First-principles data

r²SCAN on r²SCAN+rVV10 geometries run on am-Al2O3 with a surface F concentration of 7.2 at./nm², C atom (bonded to H, 2 C and N; one of 2 alike) of intact adsorbed SiH3(NiPr2), adsorbate coverage of 0.90 per nm² (remark: one small patch, and a learned potential made the glass; the surface is metastable, as it has a lower form; a bond of the surface opens) finished: Bader charge of C (ground state) = 0.28 e, Bader charge of C (with the core hole, counting its charge) = -0.74 e, adsorbate's gain of Bader electrons with the core hole (which overstates the charge transfer) = 0.09, range of the initial-state C 1s shifts over the like atoms (highest less lowest) = 0.25 eV
TASK on r²SCAN+rVV10 geometries run on shorted metal-ferroelectric-metal structure of Pca2_1 Hf0.5Zr0.5O2(001) with B-terminated TiB2(0001) as top and bottom electrodes, monodomain ordered-alloy ferroelectric 8 cation layers thick, AlB2-type TiB2 constrained to its in-plane lattice, abrupt interfaces, polarization with respect to Fm-3m fluorite (remark: not checked against measurements) finished: out-of-plane electric field in the film (negative if it opposes the polarization) = 4.2 MV/cm
DFT-HSE06 run on O-site N dopant in a-InGaZnO4 (270 K/ps quench), O site, originally CN = 4 with r(O–Ga) = 1.83, 1.99 Å and r(O–In) = 2.21, 2.45 Å, EC − EF = 0, w.r.t. ½N2 and ½O2 (remark: a learned potential made the glass; not checked against measurements, and a related check on crystals missed; one site in one model; may include the glass's own relaxation) finished: formation energy (charge +1) = 5.82 eV, formation energy (charge -1) = 3.69 eV
r²SCAN ΔSCF on r²SCAN+rVV10 geometries run on gaseous 1,3-diisopropyltriazene (Htriaz), N atom (bonded to 2 N), molecule in isolation finished: core-level N 1s binding energy (from the vacuum level, calibrated to one measured line) = 406.37 eV, core-level N 1s binding-energy shift (relative to N bonded to 3 H in gaseous NH3) = 0.85 eV, initial-state part of the N 1s shift (relative to N bonded to 3 H in gaseous NH3) = 2.42 eV, final-state (screening) part of the N 1s shift (relative to N bonded to 3 H in gaseous NH3) = -1.57 eV
optB88-vdW//rev-vdW-DF2 run on cyclo-CCCCHCHCH adsorbed on Rh(211) (remark: the same calculation in rev-vdW-DF2 missed its lab check) finished: formation energy (against CH4(g) and H2(g)) = 6.22 eV
r²SCAN+rVV10 run on La2Si2O7 in non-crystalline form, reaction Si-O + H2O → Si-OH + H-O of one molecule with one Si-O bond, attack on Si with 4 O ligands, at one bond of length 1.59 Å selected for a low TS, leaving O attached to 1 Si and 2 La at 105° and 141° relative to the bond (remark: barely checked against measurements; a learned potential made the glass; other bonds change too; probably about 0.2 eV too low, to judge by coupled cluster on molecules; the search is unsure in glasses with a metal; the attacked bond doesn't fully break; a higher saddle may lie on the way) finished: transition-state energy (relative to the free gas and the empty glass) = 0.03 eV
DFT-HSE06 run on ZrO2:(Gd,Ta) in the polar Pca2₁ phase, on 6.25% and 6.25% of cation sites respectively, unstressed, one Zr28Gd2Ta2O64 special quasi-random structure, single-domain, long axis labelled 1, positive 3 along the polarization relative to the fluorite parent phase (remark: not checked against measurements) finished: elastic constant C44 = 86 GPa, elastic constant C55 = 78 GPa, elastic constant C66 = 117 GPa
DD-PBE0 on r²SCAN geometries run on extra Al atom in hydrogenated amorphous silicon carbide (SiC:H) with 42% H, midgap Fermi level (remark: not checked against measurements; the glass is a bond-switching model; no lower charge was tried) finished: most stable charge state = 0.00 e
RPBE//rev-vdW-DF2 run on cyclo[CCCHCHCHCH] adsorbed on Si-terminated C54-TiSi2(111) (remark: the same calculation in rev-vdW-DF2 missed its lab check) finished: formation energy (against CH4(g) and H2(g)) = 7.88 eV
rev-vdW-DF2 run on O2Ta (I4_1/a) finished: highest phonon frequency, without LO-TO splitting = 761 cm-1, zero-point energy = 0.064 eV/atom, vibrational entropy at 298 K per mole of formula units = 63.1 J/(mol K)
r²SCAN-D4/SMD//B3LYP-D4 run on the aqueous cleavage of the Zr-N bond of Zr(OH)3-NH2 (a cluster model of the oxidised surface of a nitride of Zr) by HF, 3 further explicit waters, etchant at 1 mol/L, a path on which the metal first binds the new group (remark: this method missed its lab check; the metal has fewer neighbors than in many solids, so may react far more easily than its film; the metal may hold too few waters; ωB97M-V's barriers on metals are below measured ones) finished: Gibbs energy barrier at 25 °C (largest rise from the reactants or any minimum reached first) = 45.2 kJ/mol, log10 of the Eyring rate per bond in s⁻¹ (25 °C, 1 mol/L of etchant) = 4.9
TASK run on substitutional tungsten (W_In) near the interface in an amorphous Al2O3-on-In3GaZn2O8 stack, both layers amorphous, in the amorphous In3GaZn2O8, 6.5 Å away from interface 1 (remark: one site in one model; the glass itself may hold the carrier; the same calculation in HSE06 missed its lab check) finished: transition level above valence band of amorphous In3GaZn2O8 (+3/+2) = 1.77 eV
r²SCAN+rVV10 + harmonic transition-state theory on rescaled r²SCAN geometries and vibrations run on Ag (Fm-3m), H_i diffusion, over-barrier hopping only, P_H2 = 1 bar, extrapolated from the dilute limit, compound precipitation ignored (remark: the same calculation in r2SCAN missed its lab check on activation energies) finished: log10 of the permeability in atoms/(m s) (100 °C) = 8.0, log10 of the permeability in atoms/(m s) (400 °C) = 13.1, log10 of the permeability in atoms/(m s) (800 °C) = 15.5
HSE06 on r²SCAN geometries run on non-crystalline In–Ga–Zn oxide with [In]:[Ga]:[Zn] = 1:4:1, Ga atom (neighbours O at 1.82, 1.84 and 1.86 Å; nearest metal Ga at 2.94 Å; 1.88 Å from the defect) with the most spin in its sphere at an O vacancy (charge +1; the missing O was bonded to 1 In and 1 Ga; nearest metals Ga at 1.9 Å, In at 1.9 Å, Ga at 2.7 Å, Zn at 3.0 Å and Ga at 3.6 Å) (remark: a learned potential made the glass; this form is never the stable one in HSE06) finished: net s spin on the atom (in its PAW sphere) = 0.068 electrons, net p spin on the atom (in its PAW sphere) = 0.094 electrons, net d spin on the atom (in its PAW sphere) = 0.011 electrons
HSE06 on r²SCAN geometries run on amorphous indium-zinc oxide (2:1 In:Zn), In atom (bonded to 6 O at 2.09 to 2.52 Å), pristine, quenched model 1 (remark: such values missed their lab check, which had only other elements; a learned potential made the glass) finished: quadrupole coupling C_Q of ¹¹⁵In = 277 MHz
PBE0-D3(BJ)//ωB97X-D3(BJ) run on the gas-phase dissociative ionization e⁻ + SbOF3 → SbF3 + O⁺ + 2 e⁻ (remark: not checked against measurements) finished: thermochemical threshold energy at 0 K = 15.62 eV
optB86b-vdW on r²SCAN geometries run on Nb (Im-3m), Nb vacancy (V_Nb) diffusion, self-diffusion (remark: not checked against measurements) finished: migration barrier (in all three dimensions) = 0.56 eV
r²SCAN + Boltzmann transport with a constant mean free path run on Be12Nb (I4/mmm), r2SCAN lattice parameters and atomic positions (remark: this method missed its lab check) finished: apparent carrier density from the size of the mean Hall coefficient at 295 K = 1.46 ×10²² cm⁻³, Hall mobility at 295 K per nm of mean free path = 2.69 cm²/(V s)
r²SCAN with a full core hole run on amorphous In-Ga-Zn oxide (In:Ga:Zn = 2:1:2), O atom (neighbours In at 2.07 Å (which has 5 O), Zn at 2.08 Å (4 O), In at 2.11 Å (6 O), In at 2.18 Å (6 O)), defect-free, quenched sample 4, 1 eV broadening, energy scale calibrated to ZnO's measured peak (remark: such values missed their lab check; a learned potential made the glass) finished: onset of the O K-edge absorption (where the cross-section reaches 0.25 Mb) = 532.01 eV, centroid of the O K-edge absorption (over 528 to 548 eV) = 538.31 eV, peak energy of the O K-edge absorption (1st of 2 peaks) = 533.9 eV, peak energy of the O K-edge absorption (2nd of 2 peaks) = 537.6 eV
scalar-relativistic r²SCAN run on isolated neutral Se–Os diatomic system, interaction energy as a fraction of the bare internuclear repulsion, lowest state identified (remark: not checked against measurements) finished: screening function (0.35 Å apart) = 0.0831, screening function (0.4 Å apart) = 0.0650, screening function (0.45 Å apart) = 0.0516, screening function (0.5 Å apart) = 0.0410, screening function (0.6 Å apart) = 0.0257, screening function (0.7 Å apart) = 0.0167
transition-state theory on optB88-vdW//r²SCAN+rVV10 (no better than guessing on published processes) run on pristine Ru(0001) compared to a-HfO2 with a surface OH density of 6.7 per nm², initial uptake of HfCl4 after the inhibitor trimethoxy(propyl)silane (100 Pa; a full layer wherever it stays), partial pressure of the precursor: 10 Pa (remark: r2SCAN+rVV10 missed its lab check on sticking probabilities; first steps on ideal surfaces, not a film's selectivity; one patch of a glass that a learned potential made; the limits are for a further step that takes 1 s or no time; this approach missed its lab check on selectivity; uptake on Ru(0001) is rough) finished: lower limit of log10 of the uptake rate on Ru(0001) over that on HfO2 (150 °C) = -4.0, upper limit of log10 of the uptake rate on Ru(0001) over that on HfO2 (150 °C) = 0.1
DFT-r2SCAN run on HfN (Fm-3m), Mo_Hf (remark: not checked against measurements) finished: solution energy (against bulk Mo and bulk Hf) = 2.71 eV
ωB97M-V//ωB97X-D3(BJ) run on dissociative (e,2e) ionization of gas-phase Pd(OAc) to Pd⁺ and neutral OAc (remark: not checked against measurements) finished: thermochemical threshold energy at 0 K = 11.09 eV
rev-vdW-DF2//r²SCAN+rVV10 run on Mo(110) with a terrace F coverage of 0.9 nm⁻², etch step *MoOF2 + *F → MoOF3(g) (the Mo is an adatom, and takes F from the terrace), in-plane supercell area: 1.12 nm2 (remark: not checked against measurements; a structure isn't fully relaxed) finished: reaction energy (to the adsorbed products, before desorption) = 0.33 eV, reaction energy (to the adsorbed product in its lowest form found) = 0.12 eV
LDA on r²SCAN+rVV10 geometries run on Ga dopant on the Al sublattice at the (21-30)-plane 180° domain wall in wurtzite AlN, IDB* model, kink interval 2½ cells, step mechanism: kink motion, charge: 0, wall area per defect: 123 Å² (remark: not checked against measurements) finished: binding energy to the wall (positive if they attract) = 0.001 eV, size of its energy difference between the two domains = 0.000 eV
optB86b-vdW on r²SCAN geometries run on Re (P6_3/mmc), dissolved Ni (remark: the same calculation in r2SCAN missed its lab check on differences between solutes) finished: equilibrium activation energy of diffusion by vacancies, from its most stable site = 5.10 eV
PBE0-D3(BJ)//ωB97X-D3(BJ) run on gas-phase dissociative ionization e⁻ + AlPhCl2 → AlPhCl + Cl⁺ + 2 e⁻ (remark: not checked against measurements) finished: thermochemical threshold energy at 0 K = 17.97 eV
r²SCAN+rVV10 run on bare Ru(0001) slab, reaction RuCpEt(CO)2 → C9H9O2Ru* + H* (by C-H scission; RuCpEt(CO)2 = dicarbonyl(cyclopentadienyl)(ethyl)ruthenium) at a full inhibitor layer of acetic acid (bound by AcOH → C2H3O2* + ½ H2; 7.6 per nm²), less one molecule per cell,, 1.57 nm² periodic slab model (remark: not checked against measurements; a product has no bond to the surface, and might desorb; other bonds change too) finished: reaction energy (from the separated reactants to the adsorbed products) = 0.48 eV
RPBE//rev-vdW-DF2 run on *Si3H8 → *SiH3SiHSiH3 + *H on Mo3Si(110) (Si-terminated) (remark: it probably has a faster way to split) finished: activation barrier from the adsorbed reactant = 0.53 eV, energy of the transition state relative to the gas-phase reactant = -0.42 eV
HSE06 ΔSCF on r²SCAN geometries run on Si, Sn_Si-Bi_Si, charge +1, atom: Si with 3 Si at 2.33 to 2.34 Å and 1 Bi at 2.61 Å, 2.6 Å from the defect (remark: such values missed their lab check; one k-point can split like atoms by about 0.3 eV; the frozen core may make Si's shifts 10 to 20% too large) finished: core-level Si 2p binding-energy shift (relative to the perfect crystal) = 0.51 eV
ωB97X-D3(BJ) run on intermediate species in the vapor-phase ligand exchange of TiBr4 with Al(CH3)2Cl producing TiBr3Cl and Al(CH3)2Br, spin singlet, original and newly formed bonds coexisting finished: Al-Br distance (bond that the reaction forms) = 2.46 Å, Al-Br Mayer bond order (bond that the reaction forms) = 0.54
harmonic transition-state theory on RPBE//rev-vdW-DF2 run on *Al(CH3)Cl → *Al(CH3) + *Cl on Al3Ti(110) (Al-terminated) finished: log10 of the forward rate constant in s⁻¹ (200 °C) = 10.6, log10 of the forward rate constant in s⁻¹ (300 °C) = 10.9, log10 of the forward rate constant in s⁻¹ (400 °C) = 11.2, log10 of the backward rate constant in s⁻¹ (300 °C, per site at unit coverages) = 12.1